DFT results

Compound & Symmetry & System & Method & Remark & Result \\
\hline
monoclinic CsIn5S8 & C2/m, no. 12 & neutral S vacancy (site 4 of 4), 28-atom cell & GGA-PBEsol & - & theoretical max. energy gap near EF 1.209 eV; theoretical energy gap between occupied and unoccupied states 1.209 eV \\
Ag2CuSnTe4 & I-42m & neutral Sn-on-Cu antisite, 32-atom cell & GGA-PBEsol & - & density of states within about 0.4 eV of the Fermi energy 0.312 states/eV per atom \\
InYAl2N4 & P3m1 & neutral Y-on-In antisite, under +3% of biaxial strain in the (0001) plane (on the ordered crystal's own axes), 32-atom cell & r²SCANh & - & theoretical max. energy gap near EF 2.653 eV; theoretical energy gap between occupied and unoccupied states 2.653 eV \\
tetragonal MgHfZrPd (110) surface & P4mm, no. 99 & 11.5 Å film & r²SCAN & - & mean nearest-neighbour (NN) spacing 2.814 Å; vertical distance between the film's topmost and bottommost nuclei 9.406 Å; smallest interatomic separation 2.688 Å \\
tetragonal MgAu5Cu4 & P4/mmm, no. 123 & neutral Cu vacancy (next to 8 Au and 6 Cu), 40-atom cell, from the pure elements & r²SCAN-L & doubtful: it includes the strain energy of another functional's geometry & energy of formation 0.30 eV \\
tetragonal AuGaSe2 (101) surface & I-42m, no. 121 & 15.4 Å film & HSE & - & ionisation energy 6.51 eV \\
Ir13AuRh2 & Cm & close pair & HSE & - & density of states within about 0.4 eV of the Fermi energy 0.689 states/eV per atom \\
elpasolite Rb2NaNiF6 & - & - & GGA-PBEsol & - & density of states within about 0.2 eV of the Fermi energy 0.478 states/eV per atom; spin polarisation in the vicinity of the Fermi level 100 %; largest single-site spin moment (m_max) 0.795 μ_B \\
Nb6RuIn & Pm-3 & Au substituting for Ru, 1 in 4 & GGA-PBEsol & - & density of states within about 0.4 eV of the Fermi energy 0.903 states/eV per atom \\
tetragonal VCuAl (100) surface & P4/nmm, no. 129 & 7.6 Å film & r²SCAN & - & mean nearest-neighbour (NN) spacing 2.445 Å; vertical distance between the film's topmost and bottommost nuclei 6.095 Å; smallest interatomic separation 2.358 Å \\
tetragonal MnGaSn (001) surface & I4/mmm, no. 139 & 12.2 Å film & DFT-LDA & - & vacuum work function 4.81 eV \\
orthorhombic CdHgTe2 (001) surface & Pnma, no. 62 & 12.1 Å film & PET-OMAD-S (machine-learned potential) & - & surface energy γ 0.26 J/m² \\